Computed values

C20H20AgF6N4P (I-4) by r2SCAN+rVV10 shifted to the HSE06 gap → refractive index n (λ → ∞) 1.67, high-frequency dielectric constant 2.78, refractive index at a wavelength of 589 nm 1.70, double refraction at long wavelengths 0.008, birefringence (λ = 589 nm) 0.009, Abbe number (ν_d) 30
CsNaPdH2 (I4mm) by r2SCAN shifted to the HSE06 gap → refractive index n (λ → ∞) 2.48, high-frequency dielectric constant 6.13, refractive index at a wavelength of 589 nm 2.94, double refraction at long wavelengths 0.693, birefringence (λ = 589 nm) 1.265, photon energy at which the direct absorption coefficient reaches 1 μm⁻¹ 1.61 eV
La3PO3 (C2/m) by r2SCAN shifted to the HSE06 gap → refractive index n (λ → ∞) 2.53, high-frequency dielectric constant 6.41, refractive index at a wavelength of 589 nm 3.07, double refraction at long wavelengths 0.231, birefringence (λ = 589 nm) 1.059, photon energy at which the direct absorption coefficient reaches 1 μm⁻¹ 1.99 eV
CsTlAg2Cl4 (I222) by r2SCAN shifted to the HSE06 gap + SOC → refractive index n (λ → ∞) 1.90, high-frequency dielectric constant 3.62, refractive index at a wavelength of 589 nm 1.96, double refraction at long wavelengths 0.060, birefringence (λ = 589 nm) 0.060, Abbe number (ν_d) 22